Q: What does r2SCAN give for RuCrVSi (#216)?
A: The mean spins with what they induce (V) is 0.53 μB and the mean spins with what they induce (Cr) is 1.53 μB.